DFT results

formula, case, theory, remark, transition level above valence band of amorphous In2O3 (+2/0) [eV], transition level below conduction band of amorphous In2O3 (+2/0) [eV], transition level above valence band of amorphous HfO2 (+2/0) [eV], transition level below conduction band of amorphous HfO2 (+2/0) [eV]
oxygen vacancy near the a-HfO₂/a-In₂O₃ interface, "interface 2, depth 4.2 Å into a-In₂O₃, 4 indium neighbors", HSE06, one site in one model; one charge is only metastable; the defect moves or rebonds away from this site; not converged with the cell's size; a lower structure may be missing; this method missed its lab check, 3.50, -1.47, 3.57, 1.99